Calculated properties

At the PET-OMat-S (machine-learned potential) level, ScRhAuSn (I-4m2) shows an average volume per atom of 18.3 Å3/atom. At the PBEsol+D3(BJ) level, tetragonal SnHgCu2S4 (I-42m, #121) (-1% biaxial strain in the (001) plane) shows an average volume per atom of 20.5 Å3/atom. According to PBEsol, orthorhombic NiPtFe3Mn (Pmm2, #25) (at 5 GPa) (remark: doubtful) has an average volume per atom of 11.4 Å3/atom. At the EAM (force field) level, tetragonal Al5W2Ta (P4/mmm, #123) (remark: doubtful: it relaxed to a cell whose proportions differ from the given one's by over 8%) shows an average volume per atom of 17.2 Å3/atom.